Q: What does vdW-DF-cx give for a neutral Pd-on-Br antisite (site 2 of 2) in Ba4PtPdBr2 (space group P2/m) (32-atom cell, from the pure elements) (remark: doubtful: it includes the strain energy of another functional's geometry)?
A: The formation enthalpy is 3.64 eV.

Task: estimate the DFT-PBEsol result for Pd₆Au₅In(001) (space group Immm) (t_film = 6.2 Å).
Answer: specific surface energy 1.53 J/m2

Task: estimate the DFT-HSE06 result for Y₃Zn₂Ga(110) (space group P4/mmm) (t_film = 7.5 Å) (remark: doubtful: it includes the strain energy of another functional's geometry).
Answer: specific surface energy 1.13 J/m2

Task: estimate the r2SCAN+rVV10 result for Mo₂STe₂Se (space group Pm).
Answer: density of electronic states g(E) within roughly 0.4 eV on either side of the Fermi level 0.317 states/eV per atom and excess enthalpy over a mechanical mixture of Pm Mo₂STe₃ and Pm Mo₂SSe₃ -38.11 meV atom⁻¹

Q: What does DFT-HSE06 give for Sc₅CSe₄ (space group I4/m)?
A: The density of electronic states g(E) within roughly 0.4 eV on either side of the Fermi level is 0.391 states/eV per atom.

Q: What does DFT-HSE06 give for MnPdGa₂(110) (space group P4/mmm) (t_film = 3.9 Å)?
A: The work function φ is 4.43 eV.

Q: What does SCAN+rVV10 give for the neutral Ga_As defect in NaGaAs (space group C2/m) (36-atom supercell, elemental reference states) (remark: doubtful: it includes the strain energy of another functional's geometry)?
A: The formation enthalpy is 1.92 eV.

Q: What does DFT-PBEsol give for La₆SbBiAs₄ (space group C2)?
A: The mean atomic volume is 30.4 Å³ per atom.